Computed values

PBE predicts that monoclinic Tl2CrO4 (C2/m) (treated as non-magnetic) has a theoretical band gap of 2.15 eV. r2SCAN gives antiperovskite Sc3AlC (Pm-3m) a bulk modulus of 106 GPa. PBE gives KOs2O6 (C2/m) a magnetic moment of 0.00 μB/atom. r2SCAN predicts that cubic Sb4Si3S12 (P-43m) has a volume of 46.3 Å³/atom.